Calculated properties

* S segregated at the Σ7 (321)[-111] symmetric tilt grain boundary in fcc Ir, 0.83 nm² per solute atom: RPBE (remark: only its sign in r2SCAN was checked against measurements) Rice-Wang change in the work of separation per solute atom (negative if embrittling) (solute at its most stable site on either fracture surface) -2.97 eV
* Al at the Σ13 (320)[001] symmetric tilt grain boundary in fcc Cu, one solute atom per 0.69 nm²: PBEsol (remark: only its sign in r2SCAN was checked against measurements) Rice-Wang change in the work of separation per solute atom (negative if embrittling) (solute at its most stable site on either fracture surface) 0.14 eV